Simulation summary

| Formula | Functional | Remark | Bond dissociation enthalpy at 298 K [kJ/mol] |
|---|---|---|---|
| gas-phase reaction Ca(OAc)2 → Ca(OAc) + OAc | CCSD(T)//PBE0-D3(BJ) | not checked against measurements; the program warned about an electronic state | 555.8 |